* Gd<sub>2</sub>HfO<sub>5</sub> (space group Cmcm): r2SCAN avg. Bader vol. (Gd) 15.8 Å^3, avg. Bader vol. (Hf) 10.6 Å^3, avg. Bader vol. (O) 17.1 Å^3
* Ag<sub>13</sub>Al<sub>3</sub> (space group Amm2): r2SCAN avg. Bader vol. (Ag) 17.9 Å^3, avg. Bader vol. (Al) 12.2 Å^3
* CsB3S5 (space group P212121): r2SCAN avg. Bader vol. (Cs) 40.5 Å^3, avg. Bader vol. (B) 4.2 Å^3, avg. Bader vol. (S) 31.0 Å^3
* Ta<sub>4</sub>NbGe<sub>3</sub> (space group I4/mcm): r2SCAN avg. Bader vol. (Ta) 15.9 Å^3, avg. Bader vol. (Nb) 14.6 Å^3, avg. Bader vol. (Ge) 17.8 Å^3
* Sr<sub>3</sub>ZnO (space group Pm-3m): r2SCAN+rVV10 avg. Bader vol. (Sr) 22.2 Å^3, avg. Bader vol. (Zn) 51.8 Å^3, avg. Bader vol. (O) 17.0 Å^3
* Tl3MgCd2F9 (space group P-3m1): r2SCAN avg. Bader vol. (Tl) 26.5 Å^3, avg. Bader vol. (Mg) 4.5 Å^3, avg. Bader vol. (Cd) 13.4 Å^3, avg. Bader vol. (F) 13.9 Å^3
* Ta3Mn (space group Immm): r2SCAN avg. Bader vol. (Ta) 16.6 Å^3, avg. Bader vol. (Mn) 14.8 Å^3
* NbV<sub>5</sub>Sn<sub>2</sub> (space group P-4m2): r2SCAN avg. Bader vol. (Nb) 17.3 Å^3, avg. Bader vol. (V) 13.3 Å^3, avg. Bader vol. (Sn) 22.9 Å^3